Simulation summary

Mo(N(CH3)2)3 adsorbed on Mo(321) pre-covered by 13.2 O atoms nm⁻², A = 1.67 nm² by rev-vdW-DF2 (remark: the layer has a lower arrangement that the search missed) => Bader net charge Q_ads 0.97 e, work function change upon adsorption, ΔΦ -2.00 eV, highest harmonic vibrational frequency of the adsorbate 3083 1/cm